First-principles data

An F atom (in F4W; bonded to W; one of 4 alike) of reacted WF6 (split into F4W (on N) and 2 × F (on Si)) on bare β-Si3N4(10-10) (coverage 0.76 per nm²) was studied in r²SCAN on r²SCAN+rVV10 geometries (remark: other products may be lower; less sure, as electrons probably drifted into a level that the hole pulls down), where its Bader charge of F (with the core hole, counting its charge) equals 0.04 e and its adsorbate's gain of Bader electrons with the core hole (which overstates the charge transfer) equals 0.43.

Sb on Zr's site in amorphous Ni50Zr50 (mean over sites) was studied in PBEsol on r²SCAN geometries (remark: the same calculation in r2SCAN missed its lab check; a learned potential made the glass; only 2 sites gave a value; sites were chosen for an easy hop of the host's atom), where its activation energy of the vacancy hop relative to Zr's own (barrier difference less binding) equals 0.10 eV.

The recoil ejection of Si(OH) from the surface of α-quartz SiO2(10-10) with 7.6 vicinal silanols per nm² (surface-normal impulse toward the vacuum on all of Si(OH), linked to the slab by 3 Si–O bonds, its Si located 1.35 Å below the uppermost atom, 1.31 nm² cell at 0 K) was studied in r2SCAN (remark: not checked against measurements), where its frozen-atom removal energy (to take neutral Si(OH) far away with every atom frozen) equals 16.47 eV.

the aqueous half-reaction [Cu(CH5N)(H2O)5]²⁺ + e⁻ ⇌ [Cu(CH5N)(H2O)3]⁺ + 2 H2O (ligand, in any protonation state: methylamine) was studied in PBE0-D3(BJ)/SMD//B3LYP-D4 with 12 explicit outer waters (remark: the method's mean absolute error on like measurements is 0.19 V), where its standard reduction potential vs SHE equals 0.28 V.